Crystal & Functional & Closest atomic contact across the interface [Å] & Interface dipole (ID) [eV] \\
\hline
ZrH2(112) [I4/mmm]/BaMgF4(010) [Cmc2_1] stack & r²SCAN+rVV10 & 2.24 & 1.10 \\